Calculated properties

Calculations on a sulfur-for-chlorine substitution (S_Cl) in SCOC (space group I4/mmm, #139) (1 out of 10) with r²SCAN+SOC (remark: doubtful: it includes the strain energy of another functional's geometry) yield a ΔE_sub of 2.40 eV. With r²SCAN, we obtain for NpIr₂Si₂ (100) (space group P4/nmm, #129) (4.1 Å thick film) (remark: not the ground state; doubtful: it includes the strain energy of another functional's geometry) a specific surface energy of 1.78 J/m². Calculations on AgCuSbS4 (space group Imma) with r²SCAN+D3(BJ) yield a near-Fermi-level density of states (DOS, window half-width ≈ 0.4 eV) of 0.371 states/eV per atom. Calculations on VWTaC₃ (112̄0) (space group P3m1, #156) (7.6 Å thick film) with PET-OMAD-S (machine-learned potential) yield a specific surface energy of 2.98 J/m². With GGA-PBEsol, we obtain for a film with its surfaces parallel to the (001) planes of NiAu₂ (≈13-Å-thick layer) a unit cell dimension a of 2.828 Å, a b lattice parameter of 9.360 Å, a mean nearest-neighbor separation of 2.554 Å and a distance between the outermost atomic planes of 11.95 Å. With GGA-PBEsol, we obtain for a neutral indium vacancy (V_In) in lithium indium sulfide (space group Pna2₁, #33) (32 atoms/cell) a cell spin magnetic moment of 1 μB and a maximum local spin moment of 0.350 μB. Calculations on Ba substituting for K (site 3 of 3) in K3TaNb2O9 (space group Pm) (1 in 6) with OFR2 yield a calculated widest gap in the density of states around EF of 1.555 eV and a calculated HOMO-LUMO energy gap ΔEHL of 0.000 eV. With rVV10, we obtain for MnSnSe₄ (space group P1̄, #2) (remark: doubtful: it relaxed to a cell whose proportions differ from the given one's by over 8%) a near-Fermi-level density of states (DOS, window half-width ≈ 0.4 eV) of 0.401 states/eV per atom, a spin polarization near the Fermi level of -5.48 %, a Hill-averaged shear modulus GH of 16.65 GPa, a Young's modulus E in the Hill approximation of 43.73 GPa, a maximum local spin moment of 2.934 μB and a VRH Poisson's ratio of 0.314.